O vacancy with added 2 H near the interface of nitrided SiO2 on the polar faces of 4H-SiC, 0.9 Å into the amorphous SiO2 from interface 1, the Si face, (0001), of 4H-SiC against nitrided SiO2 by hybrid DFT (HSE06) (remark: one site in one model; shallow levels aren't counted) → stable charge state q at E_F = E_V (4H-SiC) 2 e, q(E_F = E_C), 4H-SiC 0.00 e